Simulation summary

non-crystalline In–Ga–Zn oxide with [In]:[Ga]:[Zn] = 10:1:1, In atom (bonded to 6 O; 3.50 Å from the defect) at interstitial H (charge -1; as H on metal; nearest metals In at 1.9 Å, In at 2.1 Å, Ga at 2.3 Å, Ga at 2.6 Å and In at 2.8 Å); HSE06 on r2SCAN geometries (remark: such values missed their lab check, which had only other elements; a learned potential made the glass; usually not the lowest form at this charge); quadrupole coupling C_Q of ¹¹⁵In 119 MHz
the gas-phase protolysis HfCl4 + CH3SH → Hf(CH3S)Cl3 + HCl; PBE0-D3(BJ)//ωB97X-D3(BJ) (remark: the same calculation in ωB97M-V missed its lab check on transition metals' reaction enthalpies); reaction enthalpy at 298 K 61.6 kJ/mol
amorphous gallium zinc oxide with an atomic Ga:Zn ratio of 2:1, O atom (bonded to 2 Ga and 1 Zn; 3.07 Å from the defect) at an O vacancy (charge 0; the missing O was bonded to 2 Ga and 1 Zn; nearest metals Ga at 1.5 Å, Ga at 1.6 Å, Zn at 2.4 Å, Zn at 3.1 Å and Ga at 3.2 Å); LAK on r2SCAN geometries (remark: such values missed their lab check; a learned potential made the glass); quadrupole coupling C_Q of ¹⁷O 5.62 MHz
clean, distorted cubic TaN(100) surface, surface Ta atom (bonded to 5 N, and to N of the adsorbate; 0.6 Å below the adsorbate-free surface's top heavy atom; one of 3 alike) beside reacted Sn(NMe2)4 (split into C6H18N3Sn (on Ta) and C2H6N (on Ta)), coverage 0.65 per nm²; r2SCAN ΔSCF on r2SCAN+rVV10 geometries (remark: its lab check passed, but had no case like this; the thin slab distorts; the surface is metastable, as it has a lower form; the slab is probably too thin, so it may be 0.4 eV off; its calibration, in a metal, may not carry over; other products may be lower); core-level Ta 4f7/2 binding energy (from the Fermi level, calibrated to one measured line) 24.02 eV
the aqueous oxidation of the Si-Sb bond of SiH2(OH)-SbH2 (a cluster model of antimony-doped silicon) by H2O2 with HCl, 3 further explicit waters, etchant at 1 mol/L, its parts already together, multistep oxidation; LC-ωPBE-D3(BJ)/SMD//B3LYP-D4 (remark: this method missed its lab check); Gibbs energy of the reactant complex relative to the separated reactants (25 °C) 19.0 kJ/mol; Gibbs energy of the first transition state relative to the separated reactants (Si-O forms and H transfer, 25 °C) 66.2 kJ/mol; Gibbs energy of the intermediate relative to the separated reactants (adduct, 25 °C) 45.1 kJ/mol; Gibbs energy of the second transition state relative to the separated reactants (Sb-O forms, Si-Sb breaks, O-O breaks and 3 H transfers, 25 °C) 113.6 kJ/mol; Gibbs energy of the product complex relative to the separated reactants (25 °C) -442.4 kJ/mol
cristobalite-like germanium diselenide [I-42d, #122], Ge-site La (La_Ge); r2SCAN+rVV10 with HSE06 band edges + a polaron self-interaction correction (remark: less sure for a partly filled d or f shell; a charge may not be stable; this method missed its lab check); transition level above valence band (+1/0) 0.79 eV; transition level below conduction band (+1/0) 1.59 eV
IGZO [P2/m, #10], pair made of O-site N and O-site N (N_O–N_O), Ga and Zn ordered in rows, charge -1, spin 1/2, on the O site with 2 Ga and 2 Zn at a mean 2.03 Å and the O site with 2 Ga and 2 Zn at a mean 2.03 Å, about C1 symmetry; HSE06; net spin on all the Ga atoms -0.01 electrons; net spin on all the In atoms 0.00 electrons; net spin on all the N atoms 0.84 electrons; net spin on all the O atoms 0.15 electrons; net spin on all the Zn atoms 0.02 electrons
OH/H-terminated Si0.5Ge0.5(100) (OH on Si and H on Ge of each dimer, alternating sides along the row), Cl atom (bonded to H and 3 F) of intact adsorbed ClF3, coverage 0.82 per nm²; r2SCAN ΔSCF on r2SCAN+rVV10 geometries (remark: one random arrangement of the alloy; at best metastable, as a reacted form is lower; less sure, as electrons probably drifted into a level that the hole pulls down); core-level Cl 2p3/2 binding energy (from the vacuum level of the adsorbate-free surface, calibrated to one measured line) 206.32 eV